Computed values

Q: What does HSE06 on r2SCAN geometries give for an O atom (bonded to 4 In and 1 Zn; 3.16 Å from the defect) at an O vacancy holding one H (charge +1; as H on metal; the missing O was bonded to 2 In, 1 Ga and 1 Zn; nearest metals Ga at 1.9 Å, Zn at 2.1 Å, In at 2.3 Å, In at 2.7 Å and In at 3.2 Å) in amorphous indium gallium zinc oxide with an atomic ratio of In:Ga:Zn = 3:2:1 (remark: such values missed their lab check; a learned potential made the glass)?
A: The C_Q(¹⁷O) is -2.02 MHz.

Task: estimate the r2SCAN with semicore states result for an O atom (bonded to 3 Ga at 1.86 to 2.09 Å) in amorphous InGaO_x (In/Ga = 1/5) (pristine structure from quench run 4) (remark: such values missed their lab check; a learned potential made the glass).
Answer: C_Q(¹⁷O) 7.05 MHz

Task: estimate the LAK on r2SCAN geometries result for an O atom (bonded to 2 Ga and 1 Zn at 1.83 to 1.98 Å) in amorphous GaZnO_x (Ga/Zn = 2/1) (pristine structure from quench run 4) (remark: such values missed their lab check; a learned potential made the glass).
Answer: C_Q(¹⁷O) 4.58 MHz

Task: estimate the HSE06 on r2SCAN geometries result for an O atom (bonded to 3 Ga and 1 Zn; 3.39 Å from the defect) at an O vacancy (charge 0; the missing O was bonded to 3 Ga; nearest metals Ga at 1.6 Å, Ga at 1.7 Å, Ga at 2.1 Å, Zn at 2.8 Å and Ga at 3.0 Å) in amorphous GaZnO_x (Ga/Zn = 5/1) (remark: such values missed their lab check; a learned potential made the glass).
Answer: C_Q(¹⁷O) 2.96 MHz

Q: What does r2SCAN with semicore states give for an O atom (bonded to 1 In and 2 Ga at 1.87 to 2.19 Å) in amorphous InGaO_x (In/Ga = 1/2) (pristine structure from quench run 6) (remark: such values missed their lab check; a learned potential made the glass)?
A: The C_Q(¹⁷O) is 5.03 MHz.

Task: estimate the LAK on r2SCAN geometries result for an O atom (of a hydroxyl; neighbours Zn at 2.01 Å (which has 4 O), Zn at 2.03 Å (3 O), Zn at 2.06 Å (4 O); H at 0.980 Å; 0.98 Å from the defect) at interstitial H (charge -1; as a hydroxyl; nearest metals Zn at 2.4 Å, Zn at 2.5 Å, Zn at 2.5 Å, Zn at 2.6 Å and Ga at 2.8 Å) in amorphous Ga-Zn oxide (Ga:Zn = 1:5) (remark: such values missed their lab check; a learned potential made the glass; metals trap two of the electrons, and in HSE06 such forms are almost never as stable as charge +1; includes a lasting rearrangement of the glass).
Answer: C_Q(¹⁷O) -5.38 MHz and quadrupole asymmetry parameter η 0.07

Task: estimate the HSE06 on r2SCAN geometries result for an O atom (bonded to 2 In and 2 Ga; 3.83 Å from the defect) at an O vacancy holding one H (charge -1; as H on metal; the missing O was bonded to 1 In and 2 Ga; nearest metals In at 1.7 Å, Ga at 1.9 Å, Ga at 2.4 Å, In at 3.2 Å and Ga at 3.4 Å) in amorphous InGaO_x (In/Ga = 2/1) (remark: such values missed their lab check; a learned potential made the glass; it may ionize in a larger cell; metals trap two of the electrons, and in HSE06 such forms are almost never as stable as charge +1).
Answer: C_Q(¹⁷O) 1.05 MHz

Task: estimate the r²SCAN result for an O atom (bonded to 1 Ga and 3 Zn; 2.77 Å from the defect) at an O vacancy holding one H (charge -1; as H on metal; the missing O was bonded to 4 Zn; nearest metals Zn at 1.7 Å, Zn at 2.0 Å, Zn at 2.3 Å, Zn at 2.7 Å and Zn at 3.3 Å) in amorphous Ga-Zn oxide (Ga:Zn = 1:2) (remark: such values missed their lab check; a learned potential made the glass; it may ionize in a larger cell; metals trap two of the electrons, and in HSE06 such forms are almost never as stable as charge +1; includes a lasting rearrangement of the glass).
Answer: C_Q(¹⁷O) -4.16 MHz and quadrupole asymmetry parameter η 0.62

Task: estimate the r2SCAN with semicore states result for an O atom (bonded to 3 Ga at 1.80 to 1.89 Å) in amorphous form of Ga2O3 (pristine structure from quench run 7) (remark: such values missed their lab check; a learned potential made the glass).
Answer: C_Q(¹⁷O) 6.76 MHz

Q: What does LAK on r2SCAN geometries give for an O atom (bonded to 3 In at 2.06 to 2.09 Å) (the higher in coupling of 2 such) in amorphous InGaO_x (In/Ga = 3/1) (pristine structure from quench run 7) (remark: such values missed their lab check; a learned potential made the glass)?
A: The C_Q(¹⁷O) is 5.03 MHz.

Task: estimate the r2SCAN with semicore states result for an O atom (bonded to 2 Ga and 1 Zn at 1.81 to 2.05 Å) in amorphous In-Ga-Zn oxide (In:Ga:Zn = 1:4:1) (defect-free, quenched sample 8) (remark: such values missed their lab check; a learned potential made the glass).
Answer: C_Q(¹⁷O) 4.91 MHz

Task: estimate the r2SCAN with semicore states result for an O atom (bonded to 1 Ga and 3 Zn at 1.85 to 2.28 Å) in amorphous GaZnO_x (Ga/Zn = 1/1) (pristine structure from quench run 4) (remark: such values missed their lab check; a learned potential made the glass).
Answer: C_Q(¹⁷O) 4.40 MHz

Q: What does HSE06 on r2SCAN geometries give for an O atom (bonded to 1 In, 2 Ga and 1 Zn; 3.34 Å from the defect) at two interstitial H from a split H2 (charge 0; as one H on metal and a hydroxyl; the metals nearest to either H are Zn at 1.7 Å, Zn at 1.8 Å, Zn at 2.2 Å, In at 2.6 Å and In at 2.8 Å) in amorphous indium gallium zinc oxide with an atomic ratio of In:Ga:Zn = 2:1:3 (remark: such values missed their lab check; a learned potential made the glass)?
A: The C_Q(¹⁷O) is 3.58 MHz.

Task: estimate the r2SCAN with semicore states result for an O atom (bonded to 3 In at 2.09 to 2.19 Å) in amorphous form of In2O3 (pristine structure from quench run 5) (remark: such values missed their lab check; a learned potential made the glass).
Answer: C_Q(¹⁷O) 4.65 MHz

Task: estimate the LAK on r2SCAN geometries result for an O atom (bonded to 2 In and 1 Zn; 3.59 Å from the defect) at an O vacancy with one H 2.2 Å away (charge -1; as H on metal; the missing O was bonded to 1 In, 1 Ga and 2 Zn; the metals nearest to the vacant site are Ga at 1.7 Å, Zn at 1.8 Å, Zn at 2.3 Å, In at 2.4 Å and Zn at 2.9 Å) in amorphous InGaZnO4 quenched at 3 K/ps (remark: such values missed their lab check; a learned potential made the glass; metals trap two of the electrons, and in HSE06 such forms are almost never as stable as charge +1).
Answer: C_Q(¹⁷O) 3.55 MHz

Q: What does r2SCAN with semicore states give for an O atom (bonded to 1 In and 2 Ga at 1.85 to 2.07 Å) in amorphous InGaO_x (In/Ga = 1/1) (pristine structure from quench run 6) (remark: such values missed their lab check; a learned potential made the glass)?
A: The C_Q(¹⁷O) is 4.65 MHz.

Task: estimate the LAK on r2SCAN geometries result for an O atom (bonded to 1 In and 2 Ga; 3.55 Å from the defect) at interstitial H (charge -1; as a hydroxyl; nearest metals Ga at 2.3 Å, Ga at 2.4 Å, In at 2.7 Å, In at 2.8 Å and In at 3.0 Å) in amorphous indium gallium zinc oxide with an atomic ratio of In:Ga:Zn = 2:3:1 (remark: such values missed their lab check; a learned potential made the glass; metals trap two of the electrons, and in HSE06 such forms are almost never as stable as charge +1; includes a lasting rearrangement of the glass).
Answer: C_Q(¹⁷O) 4.12 MHz

Q: What does r2SCAN with semicore states give for an O atom (bonded to 3 In and 1 Zn at 2.06 to 2.37 Å) in amorphous In-Zn oxide (In:Zn = 2:1) (defect-free, quenched sample 6) (remark: such values missed their lab check; a learned potential made the glass)?
A: The C_Q(¹⁷O) is 2.46 MHz.